a free-standing (-111) film of 8 cation layers cut from monoclinic (P21/c) Hf0.5Zr0.5O2, Hf and Zr in alternate planes, bare; one-shot HSE06 on r2SCAN+rVV10 orbitals and geometries (remark: not checked against measurements; the k-mesh can miss a band edge); bulk-based electron affinity of the surface with the higher vacuum level: 2.52 eV; bulk-based EA of the surface with the lower E_vac: 2.49 eV
a free-standing (110) film of 8 cation layers cut from monoclinic (P21/c) HfO2, with 1 × (O replaced by 2 Cl) on each face per 38 Å² cell; one-shot HSE06 on r2SCAN+rVV10 orbitals and geometries (remark: not checked against measurements; the k-mesh can miss a band edge); E_vac − E_CBM(bulk) averaged over both faces: 3.84 eV
slab model of the tetragonal ZrO2 (100) surface (P42/nmc, free-standing, 8 cation layers), hkl for a 3.6 × 3.6 × 5.2 Å cell, surface substitution of 1 × (2 N for 3 O) per 37 Å² cell per side; r2SCAN+rVV10 (remark: not checked against measurements; it may have no barrier to the lower form; only metastable; the k-mesh can miss a band edge); E_vac − E_CBM(bulk) averaged over both faces: 1.84 eV
8-cation-layer rutile (P42/mnm) TiO2(100) slab in vacuum, before adsorption; HSE06 on r2SCAN+rVV10 geometries (remark: not checked against measurements; the k-mesh can miss a band edge); E_vac − E_CBM(bulk) averaged over both faces: 5.08 eV